hexagonal MoAl2 (#181) by rev-vdW-DF2 → density of states within about 0.2 eV of the Fermi level 0.775 states/eV per atom
AlCu5 (P2/m) by TM → density of states within about 0.2 eV of the Fermi level 0.292 states/eV per atom
tetragonal BaIr2BAs (#107), +5.4% shear strain between [110] and [001] by GGA-PBEsol → density of states within about 0.2 eV of the Fermi level 0.275 states/eV per atom, energy relative to the unstrained cell 7.370 meV/atom, shear stress 2.316 GPa
hexagonal TaB2 by BLYP → density of states within about 0.2 eV of the Fermi level 0.366 states/eV per atom, mean Fermi velocity 8.237 10⁵ m/s
rock-salt GaTe (#225) by DFT-LDA → density of states within about 0.2 eV of the Fermi level 0.383 states/eV per atom, mean Fermi velocity 11.85 10⁵ m/s, shear modulus (Hill average) 25.23 GPa, Young's modulus (Hill average) 66.66 GPa, elastic constant C11 117.7 GPa, elastic constant C12 34.23 GPa
Nb3Ni4 (I4/mmm), +1.5% biaxial strain in the (110) plane, other dimensions held by GGA-PBEsol → density of states within about 0.2 eV of the Fermi level 0.707 states/eV per atom, energy relative to the unstrained cell 8.337 meV/atom, mean in-plane stress, positive in tension 6.970 GPa
cubic SrNbS3 (#221) by LDA+SOC → density of states within about 0.2 eV of the Fermi level 0.279 states/eV per atom
tetragonal MoIrCo6 (#123) by GGA-PBEsol → density of states within about 0.2 eV of the Fermi level 1.360 states/eV per atom, largest spin moment on one atom 1.067 μB
orthorhombic Ti2BiSb3 (#42), +1% biaxial strain in the (001) plane by GGA-PBEsol → density of states within about 0.2 eV of the Fermi level 0.363 states/eV per atom, energy relative to the unstrained cell 2.278 meV/atom, mean in-plane stress, positive in tension 1.784 GPa
orthorhombic Eu2Co3RuSi4 (#21), +3% uniaxial strain along [010] by r2SCAN meta-GGA → density of states within about 0.2 eV of the Fermi level 0.829 states/eV per atom, spin polarisation near the Fermi level 57.24 %, largest spin moment on one atom 6.729 μB
rhombohedral Rh2NiAl4 (#166) by HSE06 hybrid DFT → density of states within about 0.2 eV of the Fermi level 0.205 states/eV per atom
cubic Pd2CuGe (#225) by LDA (VWN) → density of states within about 0.2 eV of the Fermi level 0.491 states/eV per atom, mean Fermi velocity 6.929 10⁵ m/s